First-principles data

amorphous SiO2 film surface with an areal OH density of 4.1/nm², reaction Mo(CO)6 → Mo(CO)5* + CO at a full inhibitor layer of octylphosphonic acid (bound by OctPO3H2 + OH* → PC8H18O3* + H2O; 4.1 per nm²), surface cell area 1.45 nm², p = 10 Pa by transition-state theory on rev-vdW-DF2//r2SCAN+rVV10 (remark: not checked against measurements; from a constrained structure, not a true saddle; one patch of a glass that a learned potential made; the final products' energy is unknown; the slab has a lower form; with estimated vibrations) -> log10(net TOF / s⁻¹) at 150 °C, without competing reactions -72.5, log10(net TOF / s⁻¹) at 250 °C, without competing reactions -58.7, log10(net TOF / s⁻¹) at 350 °C, without competing reactions -49.4